Calculations on LiTcB4 in Immm with derived from VASP (r2SCAN) and from harmonic phonons (PBEsol) yield a volumetric heat capacity at 298 K (PBEsol, harmonic approximation) of 3.11 MJ/(m³·K).
With derived from our DFT code (r2SCAN+U) and from harmonic phonons (PBEsol), we obtain for cubic CrF6LiRb2 in Fm-3m a volumetric heat capacity at 298 K (PBEsol, harmonic approximation) of 2.67 MJ/(m³·K).
Calculations on tetragonal N2Zr in I4/mcm with derived from VASP (r2SCAN) and from harmonic phonons (PBEsol) yield a volumetric heat capacity at 298 K (PBEsol, harmonic approximation) of 2.81 MJ/(m³·K).
Calculations on tetragonal Co2Si2Tb in I4/mmm with derived from VASP (r2SCAN) and from harmonic phonons (PBEsol) yield a volumetric heat capacity at 298 K (PBEsol, harmonic approximation) of 2.48 MJ/(m³·K).
Calculations on cubic CrF6K2Li in Fm-3m with derived from our DFT code (r2SCAN+U) and from harmonic phonons (PBEsol) yield a volumetric heat capacity at 298 K (PBEsol, harmonic approximation) of 2.86 MJ/(m³·K).
With derived from VASP (r2SCAN) and from harmonic phonons (PBEsol), we obtain for BaSmFe2O5 in P4/mmm a volumetric heat capacity at 298 K (PBEsol, harmonic approximation) of 2.73 MJ/(m³·K).
With derived from VASP (r2SCAN) and from harmonic phonons (PBEsol), we obtain for MgTcB4 in Immm a volumetric heat capacity at 298 K (PBEsol, harmonic approximation) of 2.94 MJ/(m³·K).
Calculations on HF in Cmc21 with derived from our DFT code (r2SCAN) and from harmonic phonons (PBEsol) yield a volumetric heat capacity at 298 K (PBEsol, harmonic approximation) of 2.42 MJ/(m³·K).